Simulation summary

- MgIn2O4 (magnesium indium oxide) [#74]: HSE06 formation energy -1.94 eV/atom
- SrAl2Si2O8 (strontium aluminosilicate) [#15]: r²SCAN formation energy -3.26 eV/atom
- 2H-CuScO2 [P63/mmc]: PBEsol formation energy -2.41 eV/atom
- GaZr4Se8 [R-3m]: r2SCAN+rVV10 formation energy -1.41 eV/atom